## cubic ordered In0.25Al0.75P [P-43m], Cl interstitial defect, ordered alloy
DD-RSH-CAM results
remark: the guest may have taken a host atom's site
closest chlorine–aluminum distance, charge state +3: 2.33 angstrom

## cubic ordered AlSb0.125As0.875 [F-43m], Cl-on-As substitution, ordered alloy, 24g site, CN = 4 (Al), mean bond 2.47 Å
DD-RSH-CAM results
closest chlorine–aluminum distance, charge state +2: 2.43 angstrom
Δr(Cl) from the lattice site, q = +2: 0.29 angstrom
closest chlorine–aluminum distance, charge state 0: 2.35 angstrom
Δr(Cl) from the lattice site, q = 0: 0.99 angstrom